Within DFT-HSE06, the (010) surface of Y5HfP6 (space group C2/m) (11.7 Å film) (remark: doubtful: it includes the strain energy of another functional's geometry) is found to have a surface energy per unit area of 1.52 J/m^2.
A (010) film of Cs4PtO4 (about 13 Å thick (on the ordered crystal's own axes), with Se for the outermost O) was studied in BEEF-vdW, where its workfunction equals 4.07 eV.